First-principles data

Q: What does r2SCAN+rVV10 give for C₈H₆N₂O₂S₄ (P1̄, #2) (P = 0.5 GPa)?
A: The reciprocal of the direction-averaged inverse hole effective mass is 0.819 m_e.

Task: estimate the PBEsol result for Sr₂AuSbO₆ (C2/m, #12) (constrained to the Sr₂AuBiO₆ lattice).
Answer: reciprocal of the direction-averaged inverse hole effective mass 3.349 m_e, modulus of rigidity (Hill average) 36.32 GPa, polycrystalline Young's modulus (Hill) 95.90 GPa, Poisson's ratio from the Hill-averaged bulk and shear moduli 0.320 and isotropic aggregate VP 4.593 km s⁻¹

Q: What does r²SCAN give for BaAl₂ZrO₆ (R32, #155) (P = 3 GPa)?
A: The reciprocal of the direction-averaged inverse hole effective mass is 1.030 m_e.

Q: What does mBEEF give for Li₃AgY₄Se₈ (P3̄m1, #164)?
A: The reciprocal of the direction-averaged inverse hole effective mass is 0.458 m_e.

Task: estimate the PBEsol result for ScGe₃O₆H₃ (R3m, #160).
Answer: reciprocal of the direction-averaged inverse hole effective mass 3.538 m_e

Task: estimate the r2SCAN+rVV10+SOC result for Si5H10N2Te2 (C2/c) (at 6 GPa).
Answer: reciprocal of the direction-averaged inverse hole effective mass 0.814 m_e

Task: estimate the LDA result for Sn₂ZnO₂Cl₂ (C2/m, #12).
Answer: reciprocal of the direction-averaged inverse hole effective mass 0.871 m_e

Task: estimate the AK13 result for C₅H₃I₂N (Fmm2, #42) (P = 3 GPa).
Answer: reciprocal of the direction-averaged inverse hole effective mass 1.020 m_e

Task: estimate the r²SCAN result for an isolated sheet of PbI₂.
Answer: reciprocal of the direction-averaged inverse hole effective mass 1.280 m_e

Q: What does PBEsol give for LaAuO₂ (Pnnm, #58) ((010) biaxial strain, ε∥ = +1.5%, ε⊥ = 0) (remark: doubtful)?
A: The reciprocal of the direction-averaged inverse hole effective mass is 1.008 m_e.

Q: What does HLE16 give for Cu₄Zn₂SiGeSe₄Te₄ (Amm2, #38) (remark: doubtful: the gap is so narrow that the bands may be inverted)?
A: The reciprocal of the direction-averaged inverse hole effective mass is 0.241 m_e.

Q: What does r²SCAN give for InGa₂Al₂P₅ (C222, #21)?
A: The reciprocal of the direction-averaged inverse hole effective mass is 0.292 m_e and the total-energy difference E − E(ordered I4̄m2) is -4.382 meV atom⁻¹.